DFT results

- Pt$_3$Se$_5$Te$_3$Zr (P3m1), neutral Vac$_{Se}$ (site 3 of 5), simulation box of 36 atoms: optB88-vdW DOS within ~0.4 eV of E$_F$ 0.356 states/eV per atom
- Au12CuIn3 (P4/mmm), neutral Au vacancy (site 2 of 5), 32-atom cell: WC DOS within ~0.4 eV of E$_F$ 0.328 states/eV per atom